Formula & System & Theory & Remark & Zr 3d core-level binding energy shift, referenced to the mean line inside orthorhombic Hf$_{0.5}$Zr$_{0.5}$O$_{2}$ without the defect [eV] & Ground-state part of the Zr 3d core-level binding-energy shift vs. the average line in pristine orthorhombic Hf$_{0.5}$Zr$_{0.5}$O$_{2}$ [eV] & Final-state relaxation contribution to the Zr 3d binding energy shift relative to the average for atoms inside pristine orthorhombic Hf$_{0.5}$Zr$_{0.5}$O$_{2}$ [eV] \\
\hline
layer of (100)-oriented o-Hf$_{0.5}$Zr$_{0.5}$O$_{2}$ with an amorphous SiO$_{2}$ underlayer & Zr atom (bonded to 6 O at 1.98 to 2.41 Å; 7.3 Å from the defect's centre; 1.5 Å into the orthorhombic Hf0.5Zr0.5O2 from the interface) at an O vacancy with added H (charge +3; 1.4 Å into the amorphous SiO2 from the interface) in a stack & PBEsol ΔSCF on HSE06 geometries & atoms' shifts narrowly missed their lab check; one small model of the interface; the alloy is an ordered stand-in; includes a wider rearrangement of the stack; atoms move off their sites; the passivant doesn't stay bonded at the defect & 0.78 & 0.79 & -0.01 \\